DFT results

1. Zr diffusion in fcc Al (bulk): RPBE (remark: the same calculation in r2SCAN missed its lab check) activation energy of diffusion, Ea, with any defect formation energy included 1.77 eV